First-principles data

OH-terminated amorphous HfO2 (6.7 OH nm⁻²), reaction [C2H3O2]* + Hf(NO3)4 → NO3* + [C2H3O2]Hf(NO3)3* at a full inhibitor layer of acetic acid (bound by AcOH + OH* → C2H3O2* + H2O; 6.7 per nm²), less one molecule per cell,, A = 1.19 nm² per cell by rev-vdW-DF2//r2SCAN+rVV10 (remark: not checked against measurements; from a constrained structure, not a true saddle; one patch of a glass that a learned potential made) -> ΔE_TS (vs. separated reactants) 0.48 eV, activation barrier from the adsorbed state 1.84 eV
Mo(110), with half a layer of O in threefold hollows (2×1), reaction [C6H6N]* + Hf(NMe2)4 → NMe2* + [C6H6N]Hf(NMe2)3 (Hf(NMe2)4 = tetrakis(dimethylamido)hafnium) at a full inhibitor layer of aniline (bound by aniline → C6H6N* + ½ H2; 3.9 per nm²), 1.82 nm² cell by optB88-vdW//r2SCAN+rVV10 (remark: not checked against measurements; from a constrained structure, not a true saddle) -> ΔE_TS (vs. separated reactants) 2.41 eV, activation barrier from the adsorbed state 3.38 eV
hydroxylated rutile SnO2(110) with terminal and bridging OH at 4.7 and 4.7 per nm² respectively, reaction O-H* + Ru(tmm)(CO)3 → O-Ru(CO)3(tmm·H)* (Ru(tmm)(CO)3 = tricarbonyl(trimethylenemethane)ruthenium) at a full inhibitor layer of (dimethylamino)trimethylsilane (bound by SiMe3(NMe2) + H* → SiC3H9* + C2H7N; 2.3 per nm²), less one molecule per cell,, A = 1.29 nm² per cell by rev-vdW-DF2//r2SCAN+rVV10 (remark: not checked against measurements; sensitive to the slab's thickness) -> ΔE_TS (vs. separated reactants) 0.78 eV, activation barrier from the adsorbed state 1.37 eV, ΔE_TS, inhibited minus uninhibited surface, each at its best site 0.05 eV, adsorbed-product state energy with respect to the isolated reactants -0.36 eV
bare Cu(111) surface, reaction Ir(MeCp)(chd) → Ir(chd)* + MeCp* (Ir(MeCp)(chd) = (1,3-cyclohexadiene)(methylcyclopentadienyl)iridium) at a full inhibitor layer of aniline (bound by aniline → C6H6N* + ½ H2; 5.4 per nm²), less one molecule per cell,, A = 1.48 nm² per cell by r2SCAN+rVV10 (remark: not checked against measurements; a surface atom is drawn up, over an unknown barrier; from a constrained structure, not a true saddle; the inhibitors move aside, over an unknown barrier) -> ΔE_TS (vs. separated reactants) 2.64 eV, activation barrier from the adsorbed state 3.27 eV, ΔE_TS, inhibited minus uninhibited surface, each at its best site 2.67 eV
bare W(110), reaction [C2H3O2]* + MoO2(acac)2 → acac* + [C2H3O2]MoO2(acac)* (MoO2(acac)2 = bis(acetylacetonato)dioxomolybdenum) at a full inhibitor layer of acetic acid (bound by AcOH → C2H3O2* + ½ H2; 7.4 per nm²), 1.48 nm² cell by rev-vdW-DF2//r2SCAN+rVV10 (remark: not checked against measurements; a surface atom is drawn up, over an unknown barrier; from a constrained structure, not a true saddle) -> ΔE_TS (vs. separated reactants) 6.53 eV, activation barrier from the adsorbed state 7.24 eV
OH-terminated amorphous SiO2 (4.1 OH nm⁻²), reaction O-H* + LaCp3 → O-La(C5H5)2* + CpH (LaCp3 = tris(cyclopentadienyl)lanthanum) at a full inhibitor layer of (dimethylamino)trimethylsilane (bound by SiMe3(NMe2) + H* → SiC3H9* + C2H7N; 2.8 per nm²), less one molecule per cell,, A = 1.45 nm² per cell by r2SCAN+rVV10 (remark: not checked against measurements; one patch of a glass that a learned potential made; the slab has a lower form) -> ΔE_TS (vs. separated reactants) -0.27 eV, activation barrier from the adsorbed state 0.74 eV, ΔE_TS, inhibited minus uninhibited surface, each at its best site 0.61 eV, adsorbed-product state energy with respect to the isolated reactants -0.66 eV, ΔE_r for non-interacting reactants going to non-interacting products -0.32 eV
hydrogen-passivated Si0.5Ge0.5(100)-(2×1) surface with a single H on every dimer atom, reaction Ge-H* + RuO4 → Ge-(RuO4·H)*, A = 1.22 nm² per cell by rev-vdW-DF2//r2SCAN+rVV10 (remark: r2SCAN+rVV10 missed its lab check on barriers; one random arrangement of the alloy) -> ΔE_TS (vs. separated reactants) -0.35 eV
clean TiN (100) facet, reaction [C6H5S]* + Mo(CO)6 → [C6H5S]Mo(CO)5* + CO at a full inhibitor layer of benzenethiol (bound by PhSH → C6H5S* + ½ H2; 2.8 per nm²), less one molecule per cell,, A = 1.78 nm² per cell by optB88-vdW//r2SCAN+rVV10 (remark: not checked against measurements) -> ΔE_TS (vs. separated reactants) 0.23 eV, adsorbed-product state energy with respect to the isolated reactants -0.11 eV, ΔE_r for non-interacting reactants going to non-interacting products -0.21 eV
bare Ru(0001) surface, reaction [C4H7O]* + HfCp2Me2 → Me* + [C4H7O]Hf(C5H5)2Me* (HfCp2Me2 = bis(cyclopentadienyl)dimethylhafnium) at a full inhibitor layer of butanal (bound by butanal → C4H7O* + ½ H2; 3.8 per nm²), less one molecule per cell,, A = 1.57 nm² per cell by optB88-vdW//r2SCAN+rVV10 (remark: not checked against measurements; from a constrained structure, not a true saddle) -> ΔE_TS (vs. separated reactants) -0.84 eV, activation barrier from the adsorbed state 0.23 eV
H-capped germanium (100)-(2×1) surface, one H on each atom of the dimers, reaction MoOCl4 → MoOCl3* + Cl*, A = 1.28 nm² per cell by rev-vdW-DF2//r2SCAN+rVV10 (remark: r2SCAN+rVV10 missed its lab check on barriers; the saddle may be that of another motion) -> ΔE_TS (vs. separated reactants) -0.04 eV
bare Ir(111) surface, reaction MoO2Cl2 → MoO2Cl* + Cl* at a full inhibitor layer of aniline (bound by aniline → aniline*; 1.3 per nm²), A = 1.59 nm² per cell by r2SCAN+rVV10 (remark: not checked against measurements) -> ΔE_TS (vs. separated reactants) -2.90 eV, ΔE_TS, inhibited minus uninhibited surface, each at its best site -0.49 eV, adsorbed-product state energy with respect to the isolated reactants -3.06 eV
amorphous Si3N4 with 4.3×10¹⁴ cm⁻² NH2 and 4.3×10¹⁴ cm⁻² NH, reaction N-[C6H12BO2]* + HfCl4 → N-HfCl3* + [C6H12BO2]Cl at a full inhibitor layer of pinacolborane (bound by HBpin + H* → BC6H12O2* + H2; 1.7 per nm²), less one molecule per cell,, A = 1.16 nm² per cell by HSE06-D3(BJ)//r2SCAN+rVV10 (remark: not checked against measurements; its edge-sharing tetrahedra may be unusually reactive; one patch of a glass that a learned potential made; the slab has a lower form) -> ΔE_TS (vs. separated reactants) 0.06 eV, activation barrier from the adsorbed state 2.37 eV, adsorbed-product state energy with respect to the isolated reactants -0.74 eV, ΔE_r for non-interacting reactants going to non-interacting products 0.05 eV
amorphous Al2O3 with 7.2 OH per nm², reaction [C6H5O3P]H* + MoCl5 → [C6H5O3P]MoCl4* + HCl at a full inhibitor layer of phenylphosphonic acid (bound by PhPO3H2 + OH* → PC6H6O3* + H2O; 3.6 per nm²), less one molecule per cell,, 1.11 nm² cell by r2SCAN+rVV10 (remark: not checked against measurements; an unconfirmed saddle; one patch of a glass that a learned potential made; the reference layer relaxed to a lower form; the slab has a lower form) -> ΔE_TS (vs. separated reactants) 1.00 eV, activation barrier from the adsorbed state 2.13 eV